Simulation summary

Within r²SCAN+D3(BJ)-ATM, the point defect Pt_V in L10 VIr (site fraction 1/16) is found to have a substitution energy of 0.26 eV.
Within PBEsol, AgSnMnTe3 (space group P21/m) is found to have a density of states within about 0.4 eV of the Fermi level of 0.403 states/eV per atom, a spin polarisation near the Fermi level of 36.09 %, a shear modulus (Hill average) of 13.46 GPa, a Young's modulus (Hill average) of 37.03 GPa, a largest spin moment on one atom of 3.812 μB and a Poisson's ratio (Hill average) of 0.375.
The (11-20) surface of ZnAlPS (space group R3m) (13.4 Å film) was studied in PBEsol, where its electron affinity equals 4.14 eV.
The point defect La_Hf (6-fold site) in Ca₄Hf₄O₁₁ (space group Pm) (site fraction 1/8) was studied in PBEsol, where its calculated widest gap near the Fermi level equals 2.210 eV and its calculated gap between filled and empty levels equals 0.548 eV.